First-principles data

SiO2 on (001) silicon (model 3), O atom (bonded to 2 Si at 1.62 to 1.64 Å with an angle of 132°; 3.4 Å from the defect's centre; 1.6 Å into the Si from the interface) at a Si dangling bond (backed by three Si, a model of the Pb1 centre) (charge 0; spin moment 1 μB; 1.1 Å into the Si from the interface) in a stack / HSE06 hybrid DFT (remark: one small model of the interface) / ground-state intrinsic atomic orbital charge q_IAO of O -0.91 e